According to r2SCAN+rVV10, hexagonal AgTe2 [#194] has a DOS at EF with SOC of 0.45 per eV per atom.